formula  space group  case  theory  remark  result
cadmium monosulfide  P63/mmc, hexagonal  under uniaxial strain of +2% in the [11-20] direction  MACE-MPA-0+D3(BJ) (machine-learned potential)  -  energy relative to the unstrained cell 1.547 meV/atom; uniaxial stress, positive in tension 1.199 GPa
LuGa3O6  Cm, monoclinic  -  DFT-PBE  -  lowest optical phonon at the zone centre (negative if imaginary) 63.31 cm⁻¹
lead zirconate titanate 50/50  R3m, rhombohedral  -  vdW-DF-C09  -  mean electron mass 1.23 electron masses
CoPd3Cu2Sn6  P-3m1  -  MACE-MPA-0 (machine-learned potential)  without LO-TO splitting  top optical phonon 211 cm⁻¹